First-principles data

Calculations on a neutral V_Ir center in ZnIr2Hf (Fm-3m) (32 atoms per supercell) with DFT-r2SCAN yield an electronic density of states near the Fermi level (within about 0.4 eV) of 0.236 states/eV per atom.
Calculations on a neutral Ac_Cs center in AcCsS2 (R3m) (28 atoms per supercell) with r²SCAN+rVV10 (remark: doubtful: the moment doesn't fit the electron count, so bands are partly filled on this k-mesh) yield a total magnetic moment per cell of 1.25 μB and a maximum local spin moment of 0.264 μB.
With PBEsol+SOC, we obtain for RhFe2Ti(110) surface (F-43m) (film 4.2 angstroms in thickness) (remark: doubtful) an electronic density of states near the Fermi level (within about 0.2 eV) of 0.967 states/eV per atom, a maximum local spin moment of 2.713 μB and a highest atom-resolved orbital moment mL in absolute value of 0.055 μB.
Calculations on Br substituting for S (next to 2 Th) in Cs2ThH2S4 (P-1) (1 in 16) with MS1 yield a maximum local spin moment of 0.204 μB.
Calculations on a Pb_Sb center (site 3 of 3) in Sb2Se (P-3m1) (substitution level 1/24) with r²SCAN+D3(BJ) yield a lattice constant a of 4.171 Å, an average of the 3 shortest interatomic distances from the doping site of 2.942 Å and a relative change in volume per atom of -0.110 %.
With DFT-r2SCAN, we obtain for Pt5W(010) surface (Cmmm) (film 11.7 angstroms in thickness) an electronic density of states near the Fermi level (within about 0.2 eV) of 1.017 states/eV per atom.
Calculations on SnIn2MgO6 (R3) with DFT-HSE06 yield a calculated band gap of 3.50 eV.
Calculations on BiPd3Ca (Imma) with OFR2 yield an electronic density of states near the Fermi level (within about 0.4 eV) of 0.481 states/eV per atom.